Calculated properties

When a neutral S vacancy (V_S) in spinel cadmium thioaluminate (28 atoms per supercell) is calculated with LDA, the mean radial displacement of the defect's first coordination shell (positive outward) is -0.216 angstrom and the maximum host-atom displacement Δr_max is 1.150 angstrom. When P substituting for Se in WMoSe2Te2 (P-6m2) (12.5% P) is calculated with PBEsol, the computed largest Eg near the Fermi energy is 0.221 eV and the computed E_LUMO − E_HOMO is 0.000 eV. We ran PET-OMat-S+D3(BJ) (machine-learned potential) on In2PSb (P3m1) and found that its elastic stiffness constant C44 is 15.05 GPa, its νH is 0.331, its empirical Vickers hardness estimate is 2.847 GPa, its polycrystalline longitudinal sound velocity is 3.768 km s⁻¹, its vt (polycrystal) is 1.895 km s⁻¹ and its θD from elastic constants is 203.1 K. When a neutral S vacancy (site 3 of 4) in NbMo3S8 (P-6m2) (36-atom cell) is calculated with PBE+D3(BJ), the density of states N(E) averaged over approximately EF ± 0.4 eV is 0.235 states/eV per atom. When a neutral F vacancy (site 1 of 3) in RbKAl2F8 (Cmmm) (24-atom cell, from the pure elements) is calculated with PBEsol, the E_form is 6.60 eV. When a (100)-oriented film of ordered NiGe₀.₅Si₀.₅ (~9 Å thick) is calculated with PBEsol, the WF is 4.74 eV. When a Fe dopant on a Cu site (Fe_Cu) in beta-brass (CuZn) (Pm3̄m, no. 221) (doped with 25% iron) is calculated with PBEsol, the length of lattice vector a is 2.889 angstrom, the mean dopant-site bond length (CN = 8) is 2.502 angstrom and the ΔV_atom/V_atom is -1.715 %. We ran PBE+D3(BJ) on a Te dopant on a Se site (Te_Se) (site 5 of 6) in ordered Sb₂S₁.₅Se₁.₅ (Pm, no. 6) (1/12 substitution) and found that its substitutional energy is 0.45 eV. When HfZrCl8 (P2) is calculated with rev-vdW-DF2 (remark: doubtful), the effective mass of electrons is 5.83 m_0. When an isolated sheet of Hf₂SnO₆ is calculated with RPBE, the ionization potential is 7.86 eV. We ran MACE-MPA-0 (machine-learned potential) on a sheet of CuSn3O4 (Pmm2) (1 layer) (remark: doubtful: it includes the strain energy of another functional's geometry) and found that its E_f is -1.17 eV atom⁻¹. We ran PBE+D3(BJ) on a neutral Ge vacancy (V_Ge) in GeSiCSn (P3m1, no. 156) (36 atoms per supercell) and found that its density of states N(E) averaged over approximately EF ± 0.4 eV is 0.144 states/eV per atom. We ran PBE on a neutral Se vacancy (V_Se) (next to 2 Mo and 1 Ta) in a sheet of TaMoSe₄ (36 atoms per supercell) (remark: doubtful) and found that its density of states N(E) averaged over approximately EF ± 0.4 eV is 0.439 states/eV per atom. When chalcostibite copper antimony disulfide is calculated with LDA, the computed largest Eg near the Fermi energy is 0.611 eV and the computed E_LUMO − E_HOMO is 0.611 eV. When it is measured, the band gap is 1.5 eV (approximate). When a C dopant on a N site (C_N) (site 1 of 3) in Al₄N₃P (Pm, no. 6) (at a (001) biaxial strain of +1.5% (ordered structure's axes), site fraction 1/12) is calculated with PBE, the substitutional energy is 2.84 eV. We ran r2SCAN on ordered In₀.₂₅Al₀.₇₅N (P3m1, no. 156) and found that its E_f is -1.15 eV atom⁻¹. We ran PBE on the tantalum(V) oxide (100) surface (Pmmn, no. 59) (3.8 Å slab) and found that its conduction band minimum below the vacuum level is 3.87 eV. As measured, Ta2O5 (phase not stated) has an electron affinity of 3.3 eV. We ran PBE on the CrMnTe₂ (112̄0) surface (P3̄m1, no. 164) (8.4 Å slab) and found that its density of states N(E) averaged over approximately EF ± 0.2 eV is 0.579 states/eV per atom, its degree of spin polarisation around EF is -10.21 % and its highest spin magnetic moment among all atomic sites is 3.869 μB. When the (11-20) surface of Al3NP2 (P3m1) (7.2 Å film) is calculated with HSE06, the ionization potential is 6.02 eV. When NaLi3Cu4O4 (Imm2) is calculated with HSE06+D4 (remark: doubtful: it includes the strain energy of another functional's geometry), the ΔH_mix relative to LiCuO (I4/mmm) and NaCuO (I4/mmm) is 54.19 meV atom⁻¹. When Cu₇Au₂Zn₃ (P321, no. 150) is calculated with LDA, the density of states N(E) averaged over approximately EF ± 0.4 eV is 0.267 states/eV per atom and the ΔH_mix relative to Cu₃Zn (P6̄m2) and Au₃Zn (P6̄m2) is -2.188 meV atom⁻¹. We ran PET-OMAD-S+D3(BJ) (machine-learned potential) on Cu₄TiS₄ (I4̄2m, no. 121) and found that its average volume per atom is 16.0 A^3/atom. When the rock-salt barium sulphide (110) surface (11.2 Å slab) is calculated with PBE+D3(BJ), the ionization potential is 3.71 eV. When BaS (cubic, Fm-3m) is measured, the ionisation energy is 4.9 eV (298 K, photoelectric threshold). We ran HSE06 on the Na₃Cl₂I (101̄0) surface (P3̄m1, no. 164) (11.0 Å slab) and found that its computed minimum direct energy gap is 4.112 eV.